{"formula": "pristine am-InGaZnO₄ surface", "case": "F atom (in a molecule with no bond to the surface; bonded to C; one of 3 alike) of intact adsorbed CHF3, surface concentration Γ = 0.86 nm⁻²", "xc": "PBEsol ΔSCF on r²SCAN+rVV10 geometries", "remark": "not checked against measurements; one small patch, and a learned potential made the glass", "core-level F 1s binding-energy shift (relative to F bonded to C in gaseous CHF3) [eV]": -0.51}
{"formula": "monoclinic ZrO₂", "sg": "P2₁/c, no. 14", "case": "Rh dopant on a Zr site, total magnetization (μB): 1 for q = 0, 0 for q = -1", "xc": "HISS", "remark": "this method missed its lab check", "transition level above valence band (0/-1) [eV]": 2.14, "transition level below conduction band (0/-1) [eV]": 4.00}
{"formula": "ligand substitution reaction [Ru(H₂O)₆]³⁺ + C₂H₃N₃ → [Ru(C₂H₃N₃)(H₂O)₅]³⁺ + H₂O in water", "case": "ligand, in any protonation state: 1,2,3-triazole", "xc": "PBE0-D3(BJ)/SMD//B3LYP-D4 with 12 explicit outer waters", "remark": "the same calculation in ωB97M-V/SMD missed its lab check; the method's mean absolute error on like measurements is 2.2 log units", "log10 of the binding constant at 25 °C": 7.6}
{"formula": "SiC", "sg": "P6₃mc, no. 186", "case": "S on Si's site at the triple Shockley stacking fault (5,3) on (0001), polytype 4H, Zhdanov numbers along the outward normal of the Si face, net charge 0", "xc": "HSE06 on r²SCAN geometries (VASP)", "remark": "not checked against measurements; a lower structure may be missing", "segregation energy (on the site nearest the fault plane, negative if bound, from the bulk's cubic site) [eV]": -0.099}
{"formula": "clean NiAl(110) surface", "case": "O atom (in C5CrO5; bonded to C; one of 4 alike) of reacted Cr(CO)6 (split into C5CrO5 (on Al and Ni) and CO (on Ni)), surface concentration Γ = 1.08 nm⁻²", "xc": "r²SCAN+rVV10", "remark": "other products may be lower", "bond length O-C [Å]": 1.15, "height above the adsorbate-free surface's top heavy atom [Å]": 2.9}
{"formula": "cyclo[C(CC)CCH(O)CHCHCH]* + O* → cyclo[C(CC)CCH(O)CCHCH]* + OH* on Mo(111)", "xc": "RPBE//rev-vdW-DF2", "remark": "not checked against measurements", "reaction energy (each species adsorbed separately) [eV]": 0.98}
{"formula": "amorphous HfO₂ surface with 6.7 OH groups per nm² following the reaction MoOCl₄ → MoOCl₃* + Cl*", "case": "H2 adsorbed, slab cell with a surface area of 1.19 nm²", "xc": "ωB97M-V//r²SCAN+rVV10", "remark": "not checked against measurements; one patch of a glass that a learned potential made; the precursor's own reaction is doubtful; the reference surface relaxed to a lower form", "molecular adsorption energy (negative if bound) [eV]": -0.04}
{"formula": "the reaction Ni(tmeda)Cl* → Ni(tmeda)* + Cl* on Ni-terminated δ-Ni2Si(100) (axes b < a < c)", "case": "tmeda: tetramethylethylenediamine", "xc": "r²SCAN+rVV10//rev-vdW-DF2", "remark": "the same calculation in rev-vdW-DF2 missed its lab check", "activation barrier from the adsorbed reactant [eV]": 0.01}
{"formula": "gas-phase dissociation AlMe(NCO) → AlMe + NCO", "xc": "PBE0-D3(BJ)//ωB97X-D3(BJ)", "remark": "not checked against measurements", "bond dissociation energy at 0 K [eV]": 3.87}
{"formula": "Cu₂HfIn intermetallic", "sg": "Fm3̄m, no. 225", "case": "r²SCAN geometry", "xc": "r²SCAN with spin–orbit coupling + Boltzmann transport with a constant mean free path", "remark": "the same calculation in r2SCAN missed its lab check", "ordinary weak-field Hall coefficient at 295 K (negative if electron-like) [×10⁻¹⁰ m³/C]": -2.57}
{"formula": "splitting of CCCC* into 2 C2* on the IrSi(011) slab terminated by Si atoms (axes ordered b < a < c)", "xc": "rev-vdW-DF2", "remark": "not checked against measurements", "reaction energy (each species adsorbed separately) [eV]": 0.43}
{"formula": "amorphous Si₄₄O₆₆ cell representing SiOₓ at x = 1.5", "case": "one H2O molecule, lowest-energy solute site in one amorphous cell, centred 2.79 Å from the nearest atom of the solute-free host, minimum solute–host separation r(H–O) = 2.07 Å", "xc": "PBE0-D3(BJ) on r²SCAN+rVV10 geometries", "remark": "not checked against measurements; the glass is a bond-switching model", "solution energy (from the free gas, negative if bound) [eV]": -0.57}